First-principles data

F-terminated Si(110) with one F per top-layer Si atom, etch step (*Si)SiF3 + Cl(g) → *Si• + SiClF3(g) (Cl• breaking the last Si-Si back bond; once the site has reacted with 2 F2), cell area 1.25 nm² by HSE06-D3(BJ)//r2SCAN+rVV10 (remark: this method missed its lab check on barriers; a barrierless path may exist; semilocal DFT tends to lower or remove radicals' barriers; without the halogen atom's spin-orbit coupling) → saddle-point energy relative to the separated reactants 0.38 eV